HSE06 hybrid DFT run on monoclinic diindium trisulfide (In2S3) (space group P2_1/m) finished: calculated lowest direct bandgap = 2.44 eV, bandgap calculated with spin–orbit coupling (SOC) = 2.32 eV [experimental value: In2S3 (β, I41/amd): smallest direct gap 2.0 eV (300 K, optical), band gap 2.0 eV]